rev-vdW-DF2 predicts that solid C3H6F5NOSi (SMILES C[N+]1(C)O[Si-]1(F)(F)C(F)(F)F) (4 formula units per primitive unit cell of the Pnma molecular crystal) has a shortest non-bonded O...N distance between molecules of 3.18 angstrom.